At the DFT-PBEsol level, a Ta adatom on Rh(110) (remark: the adatom is metastable, as it's lower once it enters or rearranges the surface) shows a place-exchange energy with a surface atom of -0.731 eV.
At the r²SCAN+rVV10 level, a single Ag adatom on Cu(110) under 3% of biaxial compression shows a place-exchange energy with a surface atom of 0.268 eV.
At the r²SCAN+rVV10 level, a single Ag adatom on 1.5% biaxially tensile-strained Al(111) shows a place-exchange energy with a surface atom of 0.348 eV.